Computed values

| Formula | Case | Functional | Remark | Result |
|---|---|---|---|---|
| a-InGaZnO4 (low density, 5.53 g/cc) | O atom (bonded to 1 In and 3 Zn; 2.49 Å from the defect) at interstitial H (charge -1; as H on metal; nearest metals Zn at 1.6 Å, Zn at 1.7 Å, In at 2.3 Å, Ga at 3.3 Å and Zn at 3.5 Å) | LAK on r2SCAN geometries | such values missed their lab check; a learned potential made the glass; usually not the lowest form at this charge | ¹⁷O NMR quadrupolar coupling parameter C_Q -2.64 MHz |
| amorphous mixed oxide of indium, gallium and zinc in the atomic proportions 1:3:6 | O atom (bonded to 1 Ga and 3 Zn at 1.86 to 2.27 Å), non-defective cell, melt-quench realization 2 | DFT (r2SCAN) | such values missed their lab check; a learned potential made the glass | ¹⁷O NMR quadrupolar coupling parameter C_Q 2.44 MHz; EFG asymmetry parameter η 0.43 |